amorphous-phase TiSi₂O₆, reaction Si-O + H2O → Si-OH + H-O of one molecule with one Si-O bond, at one 1.64 Å bond picked for a low product, with the attacked Si bonded to 4 O, and the leaving O to 1 Si and 1 Ti at an angle of 140° to the bond by PBE0-D3(BJ) on r2SCAN+rVV10 geometries (remark: a learned potential made the glass) => calculated zone-centre energy gap of the cell prior to the molecule's arrival 5.93 eV, calculated Γ–Γ gap of the periodic cell at the reactant-complex geometry 5.45 eV, calculated Eg(Γ) at the transition state 5.97 eV, calculated HOMO–LUMO gap of the product cell at Γ 6.28 eV
amorphous-phase Ta₂O₅, reaction Ta-O + HCl → Ta-Cl + H-O of one molecule with one Ta-O bond, at one 1.9 Å bond picked as typical, with the attacked Ta bonded to 6 O, and the leaving O to 2 Ta at an angle of 141° to the bond by PBE0-D3(BJ) on r2SCAN+rVV10 geometries (remark: a learned potential made the glass; the molecule splits at another bond first; the attacked bond doesn't fully break) => calculated HOMO–LUMO gap of the product cell at Γ 5.13 eV